GaSc3O6 (space group R-3) by r2SCAN+U → volume per atom 11 Å³ per atom
In3AlO6 (space group R-3), no spin by r2SCAN+U → ΔH_f -2.3 eV atom⁻¹
TlRuO4 (space group P21/c) by r2SCAN+U → net spin moment 0.0 μ_B/atom
inverse perovskite AlSc3N by derived from VASP (SCAN) and from the RPA on formation and cohesion (on r2SCAN's orbitals) → absolute difference between the RPA and DFT formation energies 0.08 eV atom⁻¹
FeMn3 (space group Immm), (112) surface plane by DFT-r2SCAN → E_surf 2.0 J/m²
Al2MnBeO6 (space group I41/amd) by DFT-HSE06 → elastic modulus E at the HSE06 level 311 GPa, HSE06 shear modulus G 128 GPa, HSE06 bulk modulus 182 GPa, specific stiffness (E/ρ) 77.8 GPa cm³/g
TaC2O6 (space group P1) by r2SCAN+rVV10 → volume per atom 13 Å³ per atom
manganese(II) oxide (space group C2/c) by DFT-r2SCAN → net spin moment 0.0 μ_B/atom
CrAu2PtO6 (space group Cccm) by r2SCAN+U → theoretical density 10.50 g/cc, energy above the convex hull of competing phases 40 meV per atom, DOS(E_F) 0.19 per eV per atom
Nb2N3 (space group P-4m2) by DFT-r2SCAN → ΔH_f -1.1 eV atom⁻¹
VTi2LiN4 (space group I-4m2) by DFT-r2SCAN → B_0 244 GPa
InMn3Cs3AsF9 (space group I-42m) by DFT-r2SCAN → maximum atomic magnetic moment μ_max 4.28 μ_B, J_s 0.00 T, energy by which FM order is favored over the best competing order -29 meV per magnetic atom
MoW2O7 (space group P1) by DFT-r2SCAN → net spin moment 0.0 μ_B/atom
NbLaS4 (space group Fmm2) by r2SCAN+rVV10 → volume per atom 24 Å³ per atom
Al5Mn3 (space group I4/mmm) by DFT-r2SCAN → net spin moment 0.3 μ_B/atom
Ba13Se9S3 (space group R3) by r2SCANh (remark: the crystal is unstable) → reaction energy for release of solid selenium 4.83 eV per Se atom
WFe4SiB2 (space group I4/mcm) by DFT-r2SCAN → shear elastic modulus 119 GPa, E 298 GPa
V2DyO4 (space group Fddd) by r2SCAN+U → volume per atom 11 Å³ per atom
FeMnBO4 (space group Pnma) by r2SCAN+U → energy above the convex hull of competing phases 40 meV per atom
Th8PaNi18Ir27 (space group Amm2) by DFT-r2SCAN → net spin moment 0.0 μ_B/atom
Bi2CoTe5 (space group I4/mmm) by r2SCAN+rVV10 → maximum atomic magnetic moment μ_max 1.87 μ_B, J_s 0.00 T, unsigned degree of spin polarisation at E_F 0.00 %, energy by which FM order is favored over the best competing order -12 meV per magnetic atom
Rh2ZnO5 (space group Imm2) by DFT-r2SCAN → theoretical density 6.91 g/cc, energy above the convex hull of competing phases 111 meV per atom, cohesive energy of the solid 4.34 eV atom⁻¹, DOS(E_F) 0.29 per eV per atom
RuCrO4 (space group C2/m) by r2SCAN+U → B_0 240 GPa
Co2Fe2ZrMg (space group Imm2) by DFT-r2SCAN → B_0 132 GPa